Computed values

DFT (r2SCAN) predicts that tetragonal Ti2IrPd intermetallic [P4/mmm] has a titanium 3d density of states at the Fermi energy per eV per titanium atom of 1.17, an iridium 5d density of states at the Fermi energy per eV per iridium atom of 0.35 and a palladium 4d density of states at the Fermi energy per eV per palladium atom of 0.26.

DFT (r2SCAN) gives monoclinic sodium uranium plutonium nitride (Na3U2PuN6) [C2/m] a formation energy from the elements of -1.20 eV per atom.

DFT (r2SCAN) gives hexagonal manganese niobium sulfide (MnNb4S8) [P63/mmc] an ε′(633 nm) of 12 and an ε_2 at 633 nm of 5.5.

DFT (r2SCAN) predicts that monoclinic BiAlGeO5 [C2/c] has an energy above the convex hull of 38 meV/atom, an E_coh per atom of 5.12 eV per atom, a crystal density of 6.85 g cm⁻³ and an E_form (SOC) of -2.058 eV per atom.